crystal; system; functional; remark; shortest bond length between an O atom of the adsorbate and an C atom of the surface [angstrom]; largest adsorption-induced change in O-O bond length [angstrom]
O2 adsorption on the pristine 2×1 diamond(100) surface with symmetric dimers; undissociated, 0.99 molecules/nm²; r2SCAN+rVV10; at best metastable, as a reacted form is lower in r2SCAN+rVV10; 1.44; 0.293